Calculated properties

GGA-PBEsol predicts that the band of the antisymmetric W-C stretch of C bonded to O and W (one mode per cell) at the reacting site after the step W(CO)6 → W(CO)5* + CO* on Ru(0001) with no preadsorbed species (cell area 1.0 nm²) (remark: such values missed their lab check in r2SCAN+rVV10; the product may have lower forms) has a harmonic frequency of 420 1/cm.
r2SCAN ΔSCF on HSE06 geometries predicts that a Hf atom (bonded to 6 O at 2.00 to 2.19 Å; 2.4 Å from the defect's centre; 3.4 Å into the orthorhombic Hf0.5Zr0.5O2 from the interface) at an O vacancy (charge +2; 4.5 Å into the orthorhombic Hf0.5Zr0.5O2 from the interface) in a stack of o-Hf$_{0.5}$Zr$_{0.5}$O$_{2}$(100) on a-SiO$_{2}$ (remark: atoms' shifts narrowly missed their lab check; one small model of the interface; the alloy is an ordered stand-in; the frozen core made Hf's shifts 21% too large in test molecules) has a Hf 4f BE shift with respect to the mean line of pristine o-Hf$_{0.5}$Zr$_{0.5}$O$_{2}$ of 0.16 eV.
r²SCAN gives P at the [001] Σ13 (510) symmetric tilt grain boundary in fcc Cu (replacing the most tightly squeezed copper atom, one solute atom for every 0.98 nm²) (remark: this method missed its lab check) a solute segregation energy, referenced to a substitutional site in bulk Cu (negative values favour segregation) of -0.67 eV.
r²SCAN gives an O atom (bonded to 3 Ga; 2.83 Å from the defect) at an O vacancy (charge 0; the missing O was bonded to 3 Ga; nearest metals Ga at 1.6 Å, Ga at 1.7 Å, Ga at 2.3 Å, Ga at 3.2 Å and Ga at 3.3 Å) in amorphous Ga-Zn-O with Ga:Zn = 5:1 (remark: such values missed their lab check; a learned potential made the glass; includes a lasting rearrangement of the glass) a ¹⁷O quadrupole coupling constant (C_Q) of 5.83 MHz and an EFG tensor asymmetry of 0.39.
RPBE-D3//r2SCAN+rVV10 gives Si2H6 adsorbed on a free monolayer of h-BN (coverage 0.74 per nm², intact) (remark: not checked against measurements) a binding energy to the surface (negative if bound) of -0.27 eV.
harmonic transition-state theory on RPBE//rev-vdW-DF2 predicts that SiCl$_{3}$N(CH$_{3}$)$_{2}$* dissociation to SiCl$_{2}$N(CH$_{3}$)$_{2}$* and Cl* on Mo/Si-terminated t-MoSi$_{2}$(110) (remark: no saddle was found on the path) has a 300 °C reverse rate constant per site at unit coverages, log10(k/s⁻¹) of 4.9 and a log₁₀ of the surface reaction probability per collision from the gas phase at 300 °C of -7.1.
ωB97X-D3(BJ) gives the gas-phase protolysis Ru(C2H5)Cp(CO)2 + CH3SH → Ru(CH3S)Cp(CO)2 + C2H6 a singlet TS entropy relative to isolated reactants (T = 298 K, p = 1 bar) of -166.5 J/(mol K) and a zero-point energy correction to the activation enthalpy from separated reactants (singlet pathway) of -4.5 kJ/mol.
LAK on r2SCAN geometries predicts that an O atom (bonded to 2 In, 1 Ga and 1 Zn; to 1 In, 1 Ga and 1 Zn without the defect; 3.86 Å from the defect) at an O vacancy (charge +2; the missing O was bonded to 1 In, 1 Ga and 1 Zn; nearest metals In at 2.2 Å, Ga at 2.5 Å, Zn at 2.7 Å, Zn at 2.7 Å and In at 3.5 Å) in amorphous multicomponent oxide with In, Ga and Zn cations in a mole ratio of 3:2:1 (remark: such values missed their lab check; a learned potential made the glass) has a ¹⁷O quadrupole coupling constant (C_Q) of -3.66 MHz.
r2SCAN+rVV10 predicts that the etch step (*N)2(*NH)SiCl + HF(g) + HF(g) → (*N)2SiClF + *NH2 + HF(g) (HF breaking the Si-N back bond (to *NH), with a second HF as the proton's relay) on β-Si$_{3}$N$_{4}$(0001) with Cl and NH coverages of 6.0 and 6.0 nm⁻² (1.50 nm² surface cell) (remark: not checked against measurements; the path runs on past a lower adduct) has an energy of reaction for infinitely separated reactants and products of 1.29 eV, a relative energy of the adsorbed product state (separated reactants = 0) of 0.98 eV and a desorption energy E$_{des}$ of the volatile product of 0.32 eV.
r2SCAN+rVV10 predicts that a shorted metal-ferroelectric-metal structure of Pca2_1 HfO$_{2}$(001) with Mo(110) as top and bottom electrodes (10 cation layers thick, bcc Mo electrodes strained to the film, abrupt single-domain model, P relative to cubic fluorite, layers numbered from the interface P points away from) (remark: not checked against measurements) has a mean Bader charge per cation in cation plane 7 of 2.66 e, a mean Bader charge per cation in cation plane 8 of 2.66 e, a mean Bader charge per cation in cation plane 9 of 2.65 e and a mean Bader charge per cation in cation plane 10 of 2.30 e.
r2SCAN ΔSCF predicts that an O atom (bonded to 2 Hf at 2.00 to 2.20 Å and 1 Ta at 2.02 Å; 3.7 Å from the defect's centre; 1.8 Å into the monoclinic HfO2(001) from the electrode's outer plane) at Al on Hf's site (3.2 Å into the monoclinic HfO2(001) from the electrode's outer plane) in a stack of monoclinic HfO$_{2}$(001) sandwiched between TaN(001) electrodes (remark: atoms' shifts narrowly missed their lab check; one small model of the interface; the stack has a lower, rebuilt form; includes a wider rearrangement of the stack; atoms move off their sites) has an O 1s core-level shift relative to the same atom in the defect-free structure of -0.37 eV.
r2SCAN-D4/SMD//B3LYP-D4 predicts that the aqueous oxidation of the Si-B bond of SiH2(OH)-BH3⁻ (a cluster model of boron-doped silicon) by H2O2 with HF (3 further explicit waters, etchant at 1 mol/L, its parts already together, one-step oxidation) (remark: this method missed its lab check; another of the molecules may react from a side branch more easily; B3LYP-D4 and ωB97M-V disagree, so the saddle may be misplaced) has a Gibbs free energy barrier at 25 °C (largest rise from the reactants or any preceding minimum) of 67.1 kJ/mol and a log10 k (Eyring, per bond, k in s⁻¹, 25 °C, 1 M preassociated etchant) of 1.0.
r²SCAN gives an O atom (bonded to 2 In and 1 Ga; 3.23 Å from the defect) at an O vacancy holding one H (charge -1; as H on metal; the missing O was bonded to 3 In and 1 Zn; nearest metals In at 2.0 Å, In at 2.0 Å, Zn at 2.3 Å, In at 2.7 Å and Zn at 3.2 Å) in amorphous In-Ga-Zn oxide (In:Ga:Zn = 4:2:3) (remark: not checked against measurements; a learned potential made the glass; it may ionize in a larger cell; metals trap two of the electrons, and in HSE06 such forms are almost never as stable as charge +1; without the cell's charged background, about 0.2 eV higher per unit of positive charge; with the core hole its sign may differ) an initial-state oxygen 1s core-electron binding energy minus its mean value in the film without defects of -0.47 eV and an initial-state O 1s core-level shift (CLS) from the same atom's binding energy in the pristine structure of -0.18 eV.
HSE06 on r2SCAN geometries predicts that O interstitial at the C core of the vacancy-type Frank partial in SiC (space group P6$_{3}$mc) (4H polytype, b = 1/4[0001], ξ along ⟨11-20⟩, faulted (0001) plane, lowest-energy core among those searched, 12.3 Å line length per defect) (remark: not checked against measurements) has an equilibrium charge state q at the dislocation core for E$_{F}$ = E$_{VBM}$ + E$_{g}$/2 of 1 e, an equilibrium charge state q in the bulk for E$_{F}$ = E$_{VBM}$ + E$_{g}$/2 of 0.00 e, a +2/+1 charge-state transition energy at the dislocation core, referenced to the bulk valence band edge of 1.16 eV, a +1/0 charge-state transition energy at the dislocation core, referenced to the bulk valence band edge of 1.69 eV and an ε(0/-2) − E$_{VBM}$ in the bulk of 2.50 eV.
RPBE on r2SCAN geometries gives an Au-on-B substitution (AuB) in NbB$_{2}$ (space group P6/mmm) (remark: not checked against measurements) a defect formation energy of dissolved Au, chemical potentials fixed by bulk Au and bulk B of 4.24 eV.
r2SCAN ΔSCF on r2SCAN+rVV10 geometries gives a surface O atom (bonded to In, and to W of the adsorbate; 0.6 Å above the adsorbate-free surface's top heavy atom) beside the adsorbed product of the step O-H* + WF6 → O-WF5* + HF on surface-hydroxylated bixbyite-structured In$_{2}$O$_{3}$(111) bearing 3.4 bridge-bonded OH per nm² (adsorption density 0.56 nm⁻²) (remark: its lab check passed, but had no case like this; the product may have lower forms) an O 1s core-level shift excluding final-state screening, relative to the same line of the substrate of 1.92 eV.
rev-vdW-DF2//r2SCAN+rVV10 gives MoO2Cl2 adsorbed on fluorinated wurtzite ZnO(0001), with 5.6 bridging F per nm² (coverage 0.92 per nm², intact) (remark: not checked against measurements; the slab has an unscreened polarization field; a bond of the surface opens) a binding energy to the surface (negative if bound) of -1.70 eV.
LAK ΔSCF on r2SCAN geometries gives an In atom (with a share of the trapped electrons; neighbours O at 2.15, 2.19, 2.24 and 2.24 Å; nearest metal Ga at 2.66 Å; 4.97 Å from the defect) at interstitial H (charge -1; as a hydroxyl; nearest metals Zn at 2.4 Å, Ga at 2.4 Å, In at 2.6 Å, In at 2.8 Å and Zn at 3.0 Å) in amorphous multicomponent oxide with In, Ga and Zn cations in a mole ratio of 2:1:3 (remark: not checked against measurements; a learned potential made the glass; metals trap two of the electrons, and in HSE06 such forms are almost never as stable as charge +1; without the cell's charged background, about 0.2 eV higher per unit of positive charge) a ΔBE(In 3d) relative to the In mean in the defect-free film of -0.31 eV.
rev-vdW-DF2 gives SiHCl$_{2}$ on Si-terminated Mo$_{3}$Si(110) with 5.9 I atoms per nm² preadsorbed (surface cell area 1.35 nm²) (remark: an adsorbed state may be short-lived) a nearest surface Mo distance from adsorbate Si of 2.56 Å, a shortest bond from adsorbate Si to surface Si of 2.91 Å, a nearest surface Si distance from adsorbate Cl of 2.48 Å, a largest Cl-Si bond length inside the adsorbate of 2.24 Å and a length of the Si–H bond in the adsorbed state of 1.49 Å.
LAK on r2SCAN geometries gives an O atom (bonded to 3 In and 1 Ga; 2.75 Å from the defect) at an O vacancy holding two H (charge 0; as two H on metals; the missing O was bonded to 4 In; nearest metals In at 2.2 Å, In at 2.2 Å, In at 2.3 Å, In at 2.4 Å and Ga at 3.7 Å) in amorphous In-Ga oxide (In:Ga = 2:1) (remark: such values missed their lab check; a learned potential made the glass) a ¹⁷O quadrupole coupling constant (C_Q) of -2.54 MHz.
r2SCAN+rVV10 predicts that layered hexagonal (held flat) ZnO with Na on 4.17% of the cation sites and Y on 4.17% of the cation sites (stress-free, one quasi-random Zn44Na2Y2O48 cell) has a V per cation of 23.01 Å³ and a c/a ratio of 1.297.
r2SCAN+rVV10 predicts that a shorted metal-ferroelectric-metal structure of Pca2_1 ZrO$_{2}$(001) with Ti-terminated TiN(111) as top and bottom electrodes (8 cation planes thick, rock-salt TiN strained to fit the film, abrupt single-domain model, polarization counted from cubic fluorite, with 1/2 F added for each outermost cation at its top interface, polarized toward the top interface, planes counted from the interface that the polarization points away from) (remark: not checked against measurements) has an out-of-plane polar shift between the cation and anion sublattices at cation layer 2 of 0.27 Å, an out-of-plane polar shift between the cation and anion sublattices at cation layer 3 of 0.28 Å, an out-of-plane polar shift between the cation and anion sublattices at cation layer 4 of 0.28 Å, an out-of-plane polar shift between the cation and anion sublattices at cation layer 5 of 0.29 Å, an out-of-plane polar shift between the cation and anion sublattices at cation layer 6 of 0.28 Å and an out-of-plane polar shift between the cation and anion sublattices at cation layer 7 of 0.28 Å.
RPBE on r2SCAN geometries predicts that the recoil ejection of SO2 from the surface of monolayer of MoS2, then modified (S replaced by 2 O: 2.9 per nm²) (kick along the outward normal to the group SO2 as a whole with ligands that it shared with its neighbours, which has 1 S-O and 1 O-Mo bonds to the surface and whose S lies 0.87 Å below the highest atom, 1.40 nm² cell at 0 K) (remark: not checked against measurements) has a frozen-geometry removal energy E$_{rem}$ of neutral SO$_{2}$ of 1.85 eV.
RPBE//r2SCAN+rVV10 predicts that the reaction O-AlMe(OiPr)* + H2O2 → O-Al(OMe)(OiPr)* + H2O (oxidant's insertion; following O-H* + AlMe2(OiPr) → O-AlMe(OiPr)* + CH4; the grafted Al is bonded to one O and one OH of the surface) on hydroxylated α-Al$_{2}$O$_{3}$(0001) surface (15.3 bridging OH nm⁻²) (1.37 nm² surface cell) (remark: not checked against measurements) has an E$_{a}$ from the adsorbed state of 0.58 eV, a ΔE‡ measured from the infinitely separated reactants of 0.23 eV, a reverse barrier from the adsorbed products of 4.00 eV and an overall activation energy, largest rise from any state to a later one, with desorption included of 0.58 eV.